Simulation summary

compound; symmetry; theory; result
orthorhombic CsBa2LuS4 (cesium barium lutetium sulfide); Cmmm; r2SCAN+rVV10; volume 30.0 Å³/atom
TiNbO3N; Imm2; DFT-r2SCAN; net moment 0.00 μB/atom
cubic CaHgBi intermetallic; F-43m; DFT-PBEsol; "density 8.21 g/cm³; states at Fermi level 0.72 per eV per atom"
cubic Ni4Be3Si (nickel beryllium silicide); Im-3m; DFT-r2SCAN; volume 9.3 Å³/atom